formula  symmetry  system  theory  remark  result
AgHgLi<sub>6</sub>  P4/mmm, no. 123  -  PBE  -  N(E) within ~0.4 eV of E<sub>F</sub> 0.416 states/eV per atom
C<sub>7</sub>Ta<sub>5</sub>Zr<sub>2</sub>  P-1, no. 2  V<sub>C</sub> (q = 0) (site 1 of 4), 28 atoms/cell  PBEsol  -  N(E) within ~0.4 eV of E<sub>F</sub> 0.298 states/eV per atom
FePdSi<sub>2</sub>Zr  I-4m2, no. 119  Mo<sub>Zr</sub>, sublattice concentration 1/5  PBE  -  N(E) within ~0.4 eV of E<sub>F</sub> 0.640 states/eV per atom
D022 Al<sub>3</sub>Nb  -  Ge<sub>Al</sub> (site 2 of 2), sublattice concentration 1/27  r2SCAN  -  N(E) within ~0.4 eV of E<sub>F</sub> 0.129 states/eV per atom
Hf5NbCN5  P3m1  V substituting for Hf (site 4 of 5), 1 in 15  PBE  -  N(E) within ~0.4 eV of E<sub>F</sub> 0.316 states/eV per atom
Si<sub>5</sub>Sn<sub>3</sub>  Cm, no. 8  -  PBEsol  -  N(E) within ~0.4 eV of E<sub>F</sub> 0.188 states/eV per atom
Sc  Fm-3m  -  r2SCAN  -  N(E) within ~0.4 eV of E<sub>F</sub> 1.793 states/eV per atom
GePbSn<sub>2</sub>  P3m1, no. 156  -  LDA  -  N(E) within ~0.4 eV of E<sub>F</sub> 0.214 states/eV per atom
CoNi3B2  Fmm2  -  LDA (VWN)  -  N(E) within ~0.4 eV of E<sub>F</sub> 0.817 states/eV per atom; spin polarization near E<sub>F</sub> -5.66 %; largest on-site spin moment 0.216 μ_B
C<sub>5</sub>HfTa<sub>4</sub>  Immm, no. 71  C<sub>i</sub> (q = 0), 30 atoms/cell  PBE  -  N(E) within ~0.4 eV of E<sub>F</sub> 0.280 states/eV per atom
Al<sub>16</sub>Pt<sub>7</sub>Ti<sub>6</sub>  Fm-3m, no. 225  -  TPSS  -  N(E) within ~0.4 eV of E<sub>F</sub> 0.343 states/eV per atom
Al<sub>6</sub>As  R-3m, no. 166  Ge<sub>Al</sub> (next to 5 Al and 1 As), 8.33% Ge substitution  PBE+D3  doubtful: the average over energy may be far from the value at the Fermi level itself, and can even change the other way  N(E) within ~0.4 eV of E<sub>F</sub> 0.252 states/eV per atom